First-principles data

- low-density a-InGaZnO4 (ρ = 4.75 g/cm³), O atom (bonded to 3 In and 1 Zn; 3.99 Å from the defect) at interstitial H (charge -1; as a hydroxyl; nearest metals In at 2.6 Å, Zn at 2.7 Å, In at 2.7 Å, Ga at 3.0 Å and Ga at 3.1 Å): HSE06 on r2SCAN geometries (remark: such values missed their lab check; a learned potential made the glass; metals trap two of the electrons, and in HSE06 such forms are almost never as stable as charge +1) NQCC C_Q for ¹⁷O 3.04 MHz